Calculated properties

Formula	Space group	Case	Functional	Remark	me* [m₀]
monoclinic GaInScN3	Cm	-	DFT (PBE)	-	0.20
tetragonal CdMgSi2P4	I-4	-	DFT (r2SCAN)	-	0.39
hexagonal WMoS2Se2	P-6m2	1 + 1 superlattice	GFN1-xTB (tight binding)	doubtful: it relaxed to a cell whose proportions differ from the given one's by over 8%	0.83
rhombohedral AlGaInScO6	R3	1 + 1 superlattice	DFT (PBE)	-	0.34
LiScSeS	P-6m2	1 + 1 superlattice	DFT (PBE)	-	1.01
monoclinic ZnInSiN3	Cc	-	DFT (PBEsol)	-	0.23
trigonal ordered Mg0.5Hg0.5Te	P3m1	-	DFT (PBE)	-	0.05
MgZnO2	P4/mmm	-	DFT (LDA)	-	0.25
Na2Ag2TeSe	P4mm	1 + 1 superlattice	MS2	-	0.09
trigonal Sn2MgI3Br3	P-31m	2 + 2 superlattice	PBEsol+D3(BJ)	-	0.28
CdHgZn2S2Se2	P3m1	2 + 2 superlattice	DFT (r2SCAN)	-	0.12
tetragonal Th2N2BrCl	P4mm	1 + 1 superlattice	r2SCAN+SOC	-	0.71